Calculations on tungsten replacing aluminum in AlN (charge -1, spin 2, about Cs symmetry, nucleus: Al with 4 N at 1.85 to 1.90 Å, 3.17 Å from the atom with the most spin, mean of 2 alike) with HSE (remark: sensitive to the k-mesh; the isotropic part lacks core polarization) yield a smallest-magnitude principal value of the ²⁷Al hyperfine tensor of 7.15 MHz, a principal ²⁷Al hyperfine coupling of second-largest magnitude of 7.50 MHz and an aluminum-27 A-tensor principal value with the largest magnitude of 9.06 MHz.

Calculations on technetium replacing aluminum in α-Al2O3 (charge +2, spin 1, about C1 symmetry, nucleus: Al with 6 O at 1.79 to 2.12 Å, 2.88 Å from the atom with the most spin) with HSE (remark: the isotropic part lacks core polarization) yield a smallest-magnitude principal value of the ²⁷Al hyperfine tensor of 5.74 MHz, a principal ²⁷Al hyperfine coupling of second-largest magnitude of 5.85 MHz and an aluminum-27 A-tensor principal value with the largest magnitude of 8.84 MHz.